First-principles data

Compound	Space group	System	Method	Remark	Result
RbGeF3	P2_1/m, No. 11	-	HSE06	-	calculated direct band gap 4.63 eV
SrLaON	P4/mmm	-	r2SCAN	-	effective mass of electrons 0.40 m_0
CdSiP2	Pmc21	-	r2SCAN+rVV10	without LO-TO splitting	highest optical phonon frequency at Γ 514 cm⁻¹
rutile TiO2	-	gap: HSE06, wavelength: 589, thickness: 500	r2SCAN+rVV10 with independent particles and HSE06's gap, at 589 nm	-	refractive index at 589 nm (for photon energies below the direct gap) 2.57; birefringence at 589 nm (if below the direct band gap) 0.193
V2ReAl2Si4	C222, No. 21	-	PBEsol	-	V/N 13.1 Å^3/atom
CsFeI4	I-4, No. 82	-	r2SCAN	-	net magnetic moment μ 0.00 μB per atom
SrZn(CN2)2	Cmc2_1, No. 36	-	r2SCAN	-	net magnetic moment μ 0.00 μB per atom
LaNi2H4	Cmmm	-	r2SCAN	-	V/N 10.6 Å^3/atom